A defect pair of Ni incorporated on the Be sublattice and a Be-site vacancy in wurtzite beryllium monoxide (most stable configuration on the diffusion path) was studied in DFT-r2SCAN (remark: a rival form or path lies close; not checked against measurements), where its relaxation volume ΔV_rel of the -2 charge state, Fermi energy at the valence band edge equals 11.7 Å^3 and its relaxation volume for q = -2, E_F at the CBM equals -4.1 Å^3.
Within DFT (LDA), rock-salt ZnO with 1 Be for Zn in 16 formula units (stress-free, space group R3m, pseudocubic axes a ≤ b ≤ c, single domain at 0 K and fixed strain) (remark: the same calculation in r2SCAN+rVV10 missed its lab check) is found to have an average static dielectric constant of 23.7, a static κ along the a axis of 23.7, a static dielectric constant along b of 23.7 and a c-axis static dielectric constant of 23.7.
The reaction Hf(OCH3)4* → Hf vacancy + Hf(OCH3)4(g) at a top Hf atom (originally bonded to 6 F) on amorphous HfF₄ model (1.39 nm² supercell) was studied in r2SCAN+rVV10 (remark: not checked against measurements; a state may be metastable; one site of one small amorphous model), where its desorption energy (E_des) of the etch product equals 3.97 eV.
A defect pair of a Si antisite on the Hf site and a Si antisite on the Hf site in hafnon (hafnium(IV) silicate) (charge +3, C1 symmetry, local vibrational mode: the 3rd highest of 4 found about its light atoms, in a phonon gap) was studied in DFT-r2SCAN (remark: further local modes may be missing), where its mode kinetic energy fraction on the second of the defect's two Si atoms equals 0.17, its fraction of the mode's kinetic energy on an O atom 1.68 Å from the defect's Si (larger fraction of 2 such atoms) equals 0.14, its fraction of the mode's kinetic energy on an O atom 1.60 Å from the defect's Si (larger fraction of 2 such atoms) equals 0.05, its fractional contribution to the mode kinetic energy from an O atom in the neighbourhood of the defect equals 0.05, its fractional contribution to the mode kinetic energy from a Si atom in the neighbourhood of the defect equals 0.04 and its fraction of the mode's kinetic energy on an O atom 1.60 Å from the defect's Si (smaller fraction of 2 such atoms) equals 0.03.
Within DFT-HSE06, interstitial W in zinc-blende GaAs (F-43m) (charge +1, spin 1/2, about C3v symmetry, nucleus: Ga with 4 As at 2.40 to 2.59 Å and 1 W at 2.58 Å, 2.58 Å from the atom with the most spin, mean of 3 alike) (remark: the isotropic part lacks core polarization) is found to have a ⁶⁹Ga isotropic hyperfine coupling of -52.8 MHz and an anisotropic part (A∥ − a_iso)/2 of the ⁶⁹Ga hyperfine interaction of -1.84 MHz.
a shorted capacitor of wurtzite AlN (0001) between Ni(001) electrodes (8 cation planes thick, fcc Ni strained to fit the film, abrupt single-domain model) was studied in RPBE on r2SCAN+rVV10 geometries (remark: the same calculation in HSE06 missed its lab check; the electrode is strained by up to 5.8%), where its conduction-band offset from the electrode Fermi level (P away from the interface) equals 2.59 eV, its φ_Bn at the interface where P points from the film into the electrode equals 2.71 eV, its p-type Schottky barrier with polarisation pointing away from the interface equals 1.75 eV and its φ_Bp at the interface where P points from the film into the electrode equals 1.63 eV.
Within LC-ωPBE-D3(BJ)/SMD//B3LYP-D4 with no outer waters and a literature proton hydration energy, the equilibrium [CeF₄(H₂O)₃]⁻ ⇌ [CeF₄(OH)(H₂O)]²⁻ + H₂O + H⁺ in aqueous solution (remark: the same calculation in ωB97M-V/SMD missed its lab check; the method's mean absolute error on like measurements is 4.1 log units) is found to have a pK_a at 25 °C of 15.2.
Within PBEsol + non-self-consistent spin-orbit coupling on rescaled r2SCAN geometries, a free-standing 1.61 nm thick (10-10) film of TaSi2 (P6222) (23 atomic layers, both faces Si-terminated and cut 0.66 Å above the next Si layer, 300 K, current along [0001]) (remark: not checked against measurements) is found to have a ballistic conductance divided by width (G_b/W) of 5.50 G₀/nm, a ballistic conductance normalised to cross-sectional area of 0.265 ×10¹⁵ S/m², a ratio of ballistic conductance per cross-sectional area to that of the bulk of 0.787 and a σ/σ_bulk in the constant relaxation time approximation with τ = τ_bulk of 0.262.
Within HISS, a near-interface N dangling bond back-bonded to two Si for Si₃N₄ on polar Al₀.₂₅Ga₀.₇₅N faces (2.4 Å into the amorphous Si3N4 from interface 2, the N face, (000-1), of Al0.25Ga0.75N against Si3N4, total charge 0, reaction: N-H + H′2 → N-H′ + HH′) (remark: one path at one site in one model; an end point may not be fully relaxed; more than one step, with one saddle converged; not checked against measurements) is found to have a transition state (TS) energy with the non-interacting neutral passivated defect and H₂ gas molecule as the reference of 1.57 eV.
Within PBEsol on HSE06 geometries, Pb incorporated on the Zn sublattice in zincite (zinc monoxide) (charge +1, spin 1/2, about C3v symmetry, nucleus: O with 3 Zn at 2.00 to 2.01 Å and 1 Pb at 2.19 Å, 2.19 Å from the atom with the most spin, mean of 4 alike) is found to have an isotropic part of the ¹⁷O hyperfine tensor of -60.0 MHz, a uniaxial hyperfine constant b of the oxygen-17 nucleus (A∥ = a + 2b) of -22.5 MHz, a ¹⁷O C_Q of -1.74 MHz and a Voronoi spin population of the atom of 0.142 electrons.
CH₄ adsorbed on GaN(0001), Cl-terminated at θ = 3/4 with respect to top Ga (molecular adsorbate, areal density 0.95 nm⁻²) was studied in r2SCAN+rVV10 (remark: the slab has an unscreened polarization field), where its surface deformation energy equals 0.00 eV, its ΔE_def of the adsorbate equals 0.00 eV, its adsorbate-surface interaction energy E_int at the adsorbed geometry equals -0.12 eV, its nonlocal vdW term of the adsorption energy equals -0.08 eV, its ΔZPVE upon adsorption equals 0.02 eV and its highest harmonic vibrational frequency of the adsorbate equals 3146 1/cm.
diffusion of the pair of substitutional Ge and a vacancy on Al sites along the Σ5 (310)[001] symmetric tilt grain boundary in CsCl-type IrAl was studied in DFT-r2SCAN (remark: not checked against measurements), where its defect segregation energy, E_seg, from the IrAl bulk to the boundary (negative for attraction) equals -0.56 eV.
an isolated slab with 6 metal-atom layers built from bulk ferroelectric Pca21 ZrO₂ in the (001) orientation (c-axis polarization, (1×2) surface cell, passivated with 2 OH⁻ at the positive polar face and 2 H⁺ at the negative polar face, 1 Hf on Zr sites in a 53 Å² cell, dopants mid-film) was studied in LDA on r2SCAN+rVV10 geometries (remark: not checked against measurements), where its solution energy (taking up monoclinic HfO2 and giving off monoclinic ZrO2) equals 0.027 eV per Hf.
Within DFT-PBEsol, off-center B on W's site in WSi₂ (tungsten silicide) (I4/mmm, No. 139) (remark: not checked against measurements; only metastable, as the same atoms are lower as a pair) is found to have a formation energy relative to the most stable B site in the extreme Si-rich limit, where a native defect has zero formation energy of 0.32 eV.
Bi diffusion via vacancies in TaC (tantalum(IV) carbide) (Fm3̄m, No. 225) (substitutional on the Ta site, paired with a Ta vacancy, chemical potentials limited by the elemental phases or spontaneous vacancy formation, competing compounds neglected) was studied in RPBE on r2SCAN geometries (remark: the same calculation in r2SCAN missed its lab check; a saddle isn't fully relaxed; diffusion in real samples may be far faster), where its Ta-rich activation energy for diffusion via equilibrium vacancies equals 7.12 eV and its C-rich activation energy for diffusion via equilibrium vacancies equals 6.70 eV.
the gas-phase formation of Ta(CH₃S)I₄ and HI from TaI₅ and CH₃SH by protonolysis was studied in ωB97M-V//ωB97X-D3(BJ), where its Eckart transmission coefficient for the highest-energy transition state at 100 °C equals 1.2, its Eckart transmission coefficient for the highest-energy transition state at 200 °C equals 1.1, its Eckart transmission coefficient for the highest-energy transition state at 300 °C equals 1.1 and its Eckart transmission coefficient for the highest-energy transition state at 400 °C equals 1.1.
Within r2SCAN-D4//ωB97X-D3(BJ), the gas-phase reaction W(CO)₄(pyridine) + e⁻ → W(CO)₄⁻ + pyridine⁺ + e⁻ (py: pyridine) (remark: not checked against measurements) is found to have a thermochemical threshold at 0 K of 8.48 eV.
Within HSE06 (partly with r2SCAN force constants) + T-matrix and Boltzmann transport, a Zn interstitial in α-gallium sesquioxide (R3̄c, No. 167) (q = +2, n_def = 1 × 10²⁰ cm⁻³, no scattering by free carriers) (remark: the same calculation in r2SCAN missed its lab check on dopants that give free carriers; the defect's scattering is probably a little low) is found to have a mean phonon relaxation rate due to defect scattering at 1.5 THz of 5.8 ns⁻¹, a mean phonon relaxation rate due to defect scattering at 2 THz of 21 ns⁻¹, a mean phonon relaxation rate due to defect scattering at 3 THz of 200 ns⁻¹, a mean phonon relaxation rate due to defect scattering at 4 THz of 140 ns⁻¹, a mean phonon relaxation rate due to defect scattering at 6 THz of 120 ns⁻¹ and a mean phonon relaxation rate due to defect scattering at 8 THz of 180 ns⁻¹.
CH₃CNHCH* on Co/Si-terminated CoSi₂(110) was studied in rev-vdW-DF2, where its minimum bond length from adsorbed-species carbon to surface silicon equals 1.86 Å, its minimum bond length from adsorbed-species carbon to surface cobalt equals 2.05 Å, its minimum bond length from adsorbed-species nitrogen to surface cobalt equals 2.08 Å, its longest C-H bond length in the adsorbate equals 1.10 Å, its adsorbate C–N bond length equals 1.39 Å and its adsorbate N–H bond length equals 1.03 Å.
Within r2SCAN+rVV10, the etch step (*Ge)(*GeH)GeBr2 + Br(g) → (*GeH)GeBr3 + *Ge• (Br• breaking the Ge-Ge back bond; once the site has reacted with 1 HBr) on Ge(110) with a full layer of H, one on each top Ge atom (1.36 nm² supercell) (remark: this method missed its lab check on barriers; no saddle was found; semilocal DFT tends to lower or remove radicals' barriers) is found to have an activation barrier relative to the initial state of 0.00 eV.
A defect pair of Y incorporated on the Ti sublattice and a H interstitial in anatase (titanium(IV) oxide) (charge +1, spin 1/2, about Cs symmetry, nucleus: Ti with 6 O at 1.82 to 2.13 Å, 2.13 Å from the atom with the most spin) was studied in DFT-HSE06 (remark: a lower, rearranged state exists), where its ⁴⁷Ti Fermi contact term a_iso equals 2.82 MHz, its A_dip(⁴⁷Ti) (A∥ = A_iso + 2A_dip) equals -0.15 MHz, its quadrupole coupling constant eQV_zz/h for titanium-47 equals 28.1 MHz, its asymmetry parameter η equals 0.56, its Voronoi spin population of the atom equals -0.020 electrons and its s-orbital spin population in the atom's PAW sphere equals -0.001 electrons.
Within DD-r2SCAN, Bi incorporated on the Al sublattice in rhombohedral perovskite lanthanum aluminium oxide (net spin moment: 1 μB for charge +1, 0 μB for charge 0) (remark: one charge is never the lowest (negative U)) is found to have an E(1+/0) - E_VBM of 3.37 eV and a donor ionization energy (1+/0) of 2.87 eV.
Within rev-vdW-DF2, the elementary step H₂O(ads) + I(ads) → HI(ads) + OH(ads) on the Si-terminated (110) surface of Mo₅Si₃ is found to have a d(O–H) at the transition state for the bond being cleaved of 2.41 Å, a d_TS(H-I), forming bond of 1.68 Å, a magnitude of the imaginary vibrational wavenumber at the saddle point, slab kept rigid of 75 1/cm, a net atomic Bader charges summed over the adsorbate in the transition state of -0.75 e and a ZPE difference between transition state and initial state of -0.13 eV.
Within harmonic transition-state theory on RPBE//rev-vdW-DF2, the reaction Si2Cl6* → SiCl2SiCl3* + Cl* on Si-terminated IrSi(011) (axes b < a < c) precovered with 7.6 Cl per nm² (supercell area of 1.57 nm²) (remark: the layer rearranges into a higher form than its reference, and a lower one may exist; may be too fast, as any rise to the separated fragments isn't counted; the reactant is unbound in this method, so this means little) is found to have a log10(k_1/s⁻¹), forward step, T = 200 °C of -36.9, a log10(k_1/s⁻¹), forward step, T = 300 °C of -28.5 and a log10(k_1/s⁻¹), forward step, T = 400 °C of -22.6.